DFT results

With DFT (r2SCAN), we obtain for NbCo₅PtAl (Amm2, no. 38) a net magnetization of 0.8 Bohr magnetons per atom. Calculations on a neutral Ru vacancy in Nb5Ru (P4/mmm) (24-atom cell) with SCAN yield a D(E) averaged from about 0.4 eV below to about 0.4 eV above E_F of 0.955 states/eV per atom.